Computed values

Formula; Symmetry; Case; Theory; Result
InGaS2; -; sheet; r2SCAN meta-GGA; harmonic average of the effective mass of holes over crystal directions 3.159 m₀
Al3As2Sb; P3m1; +0.75% uniaxial strain along [0001]; PET-MAD-S 1.6 (machine-learned potential); mean atomic volume 25 Å3/atom